{"formula": "clean Pt(111) single-crystal surface", "case": "ordered monolayer of the carboxylic acid C8H8O2 (R-COOH → RCOO* + ½ H2, R = benzyl), 2-molecule cell, 5 molecules/nm²", "xc": "rev-vdW-DF2", "average number of bonds to the surface [per molecule]": 2, "mean d(O_mol–Pt_surf) [Å]": 2.12}